crystal & symmetry & case & theory & remark & result \\
\hline
interstitial Ge in OH-containing a-SiO2 at one OH group per six Si & - & total charge +1, E_F halfway between the band edges, sample mean over cells with the metal at each cell's lowest-energy site & DFT (r2SCAN) & not checked against measurements; the glass is a bond-switching model & incorporation energy with respect to bulk Ge 2.54 eV; E_sol (ref. free Ge atom) -1.34 eV \\
hydroxylated α-Al2O3(0001), with 15.3 bridging OH per nm² & - & Ta atom (in Br5Ta; bonded to 5 Br, and to O of the surface) of reacted TaBr5 (turned into Br5HOTa (with OH from the slab, with no bond to the surface)), coverage 0.73 per nm² & r2SCAN on r2SCAN+rVV10 geometries & other products may be lower & Bader atomic charge q(Ta) in the electronic ground state 2.42 e \\
an O vacancy with added N near the interface of amorphous La2O3 on amorphous SiO2 & - & 1.8 Å into the amorphous La2O3 from interface 1 & TASK & one site in one model; a metastable level in HSE06; the passivant doesn't stay bonded at the defect; includes a wider rearrangement of the stack; an unsure charge correction; its depth differs with its charge; the same calculation in HSE06 missed its lab check & thermodynamic charge-state transition energy (+4/+3) measured from the valence band top of amorphous La2O3 1.76 eV \\
Si(100)-(2×1), with one Cl on each dimer atom & - & etch step (*Si)2(*SiCl)SiCl + H(g) → (*Si)(*SiCl)SiHCl + *Si• (H• breaking the Si-Si back bond), 1.18 nm² cell & HSE06-D3(BJ)//r2SCAN+rVV10 with a CCSD(T) cluster correction & not checked against measurements & binding energy of the reactant on the surface before reaction (negative if bound) -0.02 eV; energy of the product relative to the separated reactants -0.81 eV \\
initially clean a-InGaZnO4 after O → 2 Cl exchange at 6.0 O sites per nm² & - & removal of one surface atom as ZnCl2(g), 1.16 nm² slab cell & rev-vdW-DF2//r2SCAN+rVV10 & not checked against measurements; a rebuilt layer, which a real surface needn't reach; an upper bound; one patch of a glass that a learned potential made & lowest removal energy found among the sites, with any ligands supplied by the surface 1.96 eV \\
amorphous indium gallium zinc oxide (In:Ga:Zn = 2:3:1 in atomic ratio) with interstitial oxygen & - & site adopting a peroxide structure at charge 0, where one O sits 1.90 Å from Ga and 2.16 Å from In, and the other 1.94 Å from Ga and 2.18 Å from Zn & DD-PBE0 & a learned potential made the glass; not checked against measurements, and a related check on crystals missed; a single hole may be bound too weakly; one site in one model; includes a lasting rearrangement of the glass & effective electron–electron correlation energy U -1.01 eV \\
gaseous Hf(allyl)(NMe2)3 & - & name: (allyl)tris(dimethylamido)hafnium & binary-encounter-Bethe (BEB) theory on G0W0 levels//ωB97X-D3(BJ) & not checked against measurements & total electron-impact ionization cross section Q_ion(50 eV) 38.8 Å²; total electron-impact ionization cross section Q_ion(70 eV) 40.6 Å²; total electron-impact ionization cross section Q_ion(100 eV) 39.1 Å²; total electron-impact ionization cross section Q_ion(200 eV) 30.7 Å²; total electron-impact ionization cross section Q_ion(500 eV) 17.9 Å²; total electron-impact ionization cross section Q_ion(1000 eV) 10.8 Å² \\
Ca+Si co-substituted rocksalt Al0.67Sc0.33N (cation-site fractions: 2.08% Ca, 2.08% Si) & - & zero stress, one Al30Sc16SiCaN48 special quasirandom structure (SQS) & DFT-PBEsol & the same calculation in r2SCAN+rVV10 missed its lab check & energy relative to the wurtzite phase 51.2 meV per formula unit \\
amorphous InZnO_x (In/Zn = 1/1) & - & O vacancy holding one H (charge 0; as H on metal; the missing O was bonded to 2 In and 1 Zn; nearest metals Zn at 1.9 Å, In at 2.1 Å, In at 2.9 Å, In at 3.2 Å and In at 3.4 Å) & HSE06 on r2SCAN geometries & not checked against measurements; a learned potential made the glass; it may ionize in a larger cell; this form is never the stable one in HSE06 & standard deviation of the full EPR spectrum due to In, Ga and H hyperfine splittings 769.5 mT; overall ESR hyperfine broadening from In, Ga and H nuclei (standard deviation σ, single dominant nucleus excluded) 20.0 mT; fractional spin participation ratio in a supercell of approximately 160 atoms 0.023 \\
HZO & Pc, #7 & complex of a Zr monovacancy and a W dopant on a Hf site (V_Zr–W_Hf), polar orthorhombic phase, Hf and Zr in alternate (001) planes, charge -1, spin 1/2, about C1 symmetry, nucleus: Zr with 7 O at 2.04 to 2.31 Å, 3.22 Å from the atom with the most spin & PBEsol on HSE06 geometries & this charge is never the stable one & ∫(ρ↑ − ρ↓) dV over the atom's Voronoi cell -0.003 electrons \\
B4 zinc oxide & - & complex of an O monovacancy and a Na dopant on a Zn site (V_O–Na_Zn), net magnetization 0 μB (q = +1), 1 μB (q = 0) & DD-r2SCAN & one charge is never the lowest (negative U) & (+/0) level relative to the valence band maximum 2.85 eV; (+/0) level's depth below the conduction band minimum 0.50 eV \\
second transition state in the aqueous cleavage of the Zn-O bond of Zn(OH)(H2O)2-OIn(OH)2(H2O) (a cluster model of an oxide of In, Ga, Zn or Sn, such as IGZO or ITO) by H3PO4 & - & 3 further explicit waters, etchant at 1 mol/L, a path on which the metal first binds the new group; at this point: Zn-O breaks and H transfer & B3LYP-D4/C-PCM & - & length of the Zn–O bond to the leaving group 2.563 Å; imaginary-mode frequency ν_i (magnitude) 79 1/cm \\
amorphous InGaZn4O7 capped with amorphous Al2O3 & - & O atom (bonded to 1 H at 0.96 Å and 3 In at 2.20 to 2.40 Å; bonded to the added H; 2.5 Å into the amorphous InGaZn4O7 from the interface) at interstitial H (charge +1; 2.1 Å into the amorphous InGaZn4O7 from the interface) in a stack & PBEsol ΔSCF on HSE06 geometries & atoms' shifts narrowly missed their lab check; one small model of the interface & ΔE_B(O 1s) relative to the same atom in the defect-free system 2.47 eV; initial-state contribution to the O 1s core-level shift relative to the same atom without the defect 1.63 eV; final-state relaxation contribution to the O 1s BE shift vs. the same atom with no defect 0.84 eV \\
Al(C2H5)Br2* → Al(C2H5)Br* + Br* on the Al-terminated D0₂₃ ZrAl3(110) surface & - & - & optB88-vdW//rev-vdW-DF2 & this method puts whole depositions too far uphill & reaction energy E_rxn, non-interacting separate adsorbates -0.06 eV \\
a single Ru adatom at an A step (with a square microfacet), with Mn in every third site of its edge, of Ru(0001) & - & - & transition-state theory on PBEsol & the same calculation in r2SCAN+rVV10 missed its lab check on barriers; the added element's arrangement is assumed & step-down hop rate per path at 25 °C 0.00017 s⁻¹; step-down hop rate per path at 100 °C 0.29 s⁻¹; step-down hop rate per path at 250 °C 1500 s⁻¹; step-down hop rate per path at 400 °C 160000 s⁻¹ \\
hydroxylated h-La2O3(0001) (10.0 OH nm⁻²) & - & band of the O-H stretch of hydrogen-bonded OH bonded to Hf and two La (one mode per cell) at the reacting site before the step O-HfCl3* + H2O → O-HfCl2(OH)* + HCl (earlier: HfCl4 binds at O-H and loses Cl as HCl), 1.2 nm² per periodic cell & DFT-PBEsol & such values missed their lab check in r2SCAN+rVV10; one of several forms of this termination & harmonic normal-mode frequency 3056 1/cm \\
antipolar orthorhombic Pbca ZrO2 with a lanthanum cation fraction of 6.25% and a compensating oxygen-vacancy concentration of 1.56% of O sites & - & ε_xx = ε_yy = -1% referred to the polar phase's (111) plane, this phase's own lowest-energy orientation, one SQS realization, Zr30La2O63 & DFT (r2SCAN) & not checked against measurements & energy relative to the polar orthorhombic Pca2_1 film -2.0 meV per formula unit \\
extra Sb atom in amorphous sp²-bonded BN & - & q = 0, ensemble mean over amorphous models, lowest-energy site in each & PBEsol on r2SCAN geometries & not checked against measurements; the glass is a bond-switching model; the guest binds to a flaw of the glass in some cells; the glass settled further in some cells & incorporation energy with respect to bulk Sb 1.05 eV; E_sol (ref. free Sb atom) -2.05 eV \\
H-occupied O vacancy in amorphous Sn-Zn oxide with Sn:Zn = 2:1 & - & averaged over sites & DD-PBE0 & a learned potential made the glass; not checked against measurements & reaction energy (eV/H) for vacancy filling from gaseous H2, empty q = 0, filled q = +1, Fermi level pinned at the CBM, negative = favorable -0.37 eV; reaction energy (eV/H) for vacancy filling from gaseous H2, empty q = +2, filled q = +1, Fermi level pinned at the CBM, negative = favorable -0.74 eV \\
gaseous Hf(EtCp)(NMe2)3 & - & name: tris(dimethylamido)(ethylcyclopentadienyl)hafnium & G0W0@ωB97X-D3(BJ)//ωB97X-D3(BJ) & not checked against measurements & binding energy of occupied level 13 counted down from the HOMO, degenerate levels counted once 14.5 eV; binding energy of occupied level 14 counted down from the HOMO, degenerate levels counted once 14.9 eV; binding energy of occupied level 15 counted down from the HOMO, degenerate levels counted once 15.0 eV; binding energy of occupied level 16 counted down from the HOMO, degenerate levels counted once 15.3 eV; binding energy of occupied level 17 counted down from the HOMO, degenerate levels counted once 15.7 eV; binding energy of occupied level 18 counted down from the HOMO, degenerate levels counted once 16.7 eV \\
pristine rhodium (111) substrate & - & C atom (in CO; bonded to O, and to 3 Rh of the surface) of the adsorbed product of the step Ni(CO)4 → Ni(CO)3* + CO*, 1.01 nm⁻² coverage & r2SCAN ΔSCF on r2SCAN+rVV10 geometries & not checked against measurements; the product may have lower forms & C 1s BE shift (adsorbate-free surface WF added, ref. C bound to O and Ni in Ni(CO)4 gas) -3.63 eV; initial-state part of the C 1s shift (relative to C bonded to O and Ni in gaseous Ni(CO)4, after adding the adsorbate-free surface's work function) -0.23 eV; final-state (screening) part of the C 1s shift (relative to C bonded to O and Ni in gaseous Ni(CO)4, after adding the adsorbate-free surface's work function) -3.40 eV \\
3C-silicon carbide & - & S dopant on a C site (S_C), net charge: +1, unpaired electrons: 1 & DFT-PBEsol & - & isotropic on-site force constant of S 17.9 eV/Å² \\
beta-gallium oxide & C2/m, #12 & complex of a Ti dopant on a Ga site and a C dopant on an O site (Ti_Ga–C_O), charge -1, on the O site with 4 Ga at 1.87 to 2.07 Å and the Ga site with 6 O at 1.94 to 2.07 Å, atom: Ti with 5 O at 1.91 to 2.22 Å and 1 C at 1.93 Å, part of the defect & r2SCAN ΔSCF & such values missed their lab check, which had only other elements & initial-state term of ΔE_B(Ti 2p) (reference: Ti on the Ga site, defect charge +1) -2.33 eV \\
Al2O3/Al0.25Ga0.75N(0001) & - & Ga atom (bonded to 3 N at 1.95 to 1.97 Å; 1.9 Å from the defect's centre; 3.5 Å into the Al0.25Ga0.75N from the interface at the Ga face (0001) of Al0.25Ga0.75N) at an N vacancy (charge +1; 4.0 Å into the Al0.25Ga0.75N from the interface at the Ga face (0001) of Al0.25Ga0.75N) in a stack & PBEsol ΔSCF on HSE06 geometries & atoms' shifts narrowly missed their lab check; one small model of the interface; the glass has partly ordered & ΔE_B(Ga 2p) relative to the same atom in the defect-free system 0.38 eV; initial-state contribution to the Ga 2p core-level shift relative to the same atom without the defect 0.80 eV; final-state relaxation contribution to the Ga 2p BE shift vs. the same atom with no defect -0.42 eV \\
monoclinic ZrO2 & P21/c & Tc on Zr's site, charge +1, spin 1, about C1 symmetry, nucleus: Zr with 7 O at 2.04 to 2.28 Å, 3.43 Å from the atom with the most spin & r2SCAN on HSE06 geometries & hardly checked against measurements for such a metal; the isotropic part lacks core polarization; in a test radical the isotropic part was over 25% off the all-electron value & ⁹¹Zr anisotropic hyperfine coupling constant b (A∥ = a + 2b) -0.77 MHz \\
gaseous Pt(OH)(hfac) & - & name: (hexafluoroacetylacetonato)(hydroxo)platinum & binary-encounter-Bethe (BEB) theory on Hartree-Fock orbitals with an ωB97M-V threshold & not checked against measurements & total electron ionization (EI) cross-section maximum 21.7 Å²; peak position of the electron-impact ionization cross section 106 eV \\
Zn2SiO4 with an amorphous structure & - & reaction Zn-O + CH3OH → Zn-OCH3 + H-O of one molecule with one Zn-O bond, one representative bond of length 1.97 Å between the attacked Zn (bound to 4 O) and the departing O (bound to 1 Si and 2 Zn, at 117° and 130° to the bond) & transition-state theory on r2SCAN+rVV10 & not checked against measurements; a learned potential made the glass; other bonds change too; rough, as the saddle's unstable mode wasn't resolved; leaves out any barrier to the bond's final parting; no tunnelling or back reaction & log10 prefactor (s⁻¹, incl. ZPE term, 25 °C) 13.1; log10 prefactor (s⁻¹, incl. ZPE term, 400 °C) 12.8; log10 prefactor (s⁻¹, incl. ZPE term, 900 °C) 12.7 \\
copper & Fm-3m, #225 & solute element Sb at the (100)-oriented free surface, unreconstructed vicinal (9 -1 1) surface, steps along [011], terrace width 11.4 Å, one Sb per 7.6 Å of step length, Sb adatom attached to the step & DFT-PBEsol & converged only to about 0.04 eV & work function change relative to the clean surface 0.01 eV \\
polar orthorhombic (Pca21) HfO2 with Y on 12.5% of the cation sites and compensating vacancies on 3.12% of the O sites & - & (001) film at -2% biaxial strain, one quasi-random Hf28Y4O62 cell & DFT-PBEsol & not checked against measurements & computed bandgap energy (counting any defect levels) 3.91 eV \\
shorted FeCAP made of (001)-oriented Pca21 ZrO2 and W(110) electrodes & - & 8 cation planes thick, bcc W strained to fit the film, abrupt single-domain model, polarization counted from cubic fluorite, with 1/2 O added and 1/2 H added for each outermost cation at its top interface, polarized toward the top interface & LDA on r2SCAN+rVV10 geometries & not checked against measurements & electron barrier shift ΔΦ_e at the upper interface (nonstoichiometric minus stoichiometric) -0.52 eV \\
quartz (silica) & P3221, #154 & complex of a native O interstitial and a Zr dopant on a Si site (O_i–Zr_Si), charge +1, spin 1/2, about C1 symmetry, nucleus: Zr with 6 O at 1.89 to 2.52 Å, part of the defect, 2.32 Å from the atom with the most spin & PBEsol on HSE06 geometries & the isotropic part lacks core polarization & ⁹¹Zr anisotropic hyperfine coupling constant b (A∥ = a + 2b) -0.36 MHz \\
reaction Hf(NH2)CpCl2* → Hf(HCl)Cp(NH)Cl* on Hf/N-terminated HfN(100) & - & - & harmonic transition-state theory on optB88-vdW//rev-vdW-DF2 & the same calculation in rev-vdW-DF2 missed its lab check on barriers; probably too high; no saddle, and the path may rise further & log10 k_f(200 °C) in s⁻¹ -12.8; log10 k_f(300 °C) in s⁻¹ -8.0; log10 k_f(400 °C) in s⁻¹ -4.6; log₁₀ of the backward rate constant k_b (s⁻¹) at 300 °C 13.1 \\